tetragonal GdY5Ag4Al2 intermetallic (I4/mmm) / PBEsol / E_mix (ref. Y3Ag2Al and Gd3Ag2Al, both P4/mmm): 1.478 meV per atom / Poisson's ratio from the Hill-averaged bulk and shear moduli: 0.305 / speed of sound (longitudinal, polycrystalline): 4.182 km/s / speed of sound (shear waves, polycrystal): 2.215 km/s / Debye temperature (elastic): 259.1 K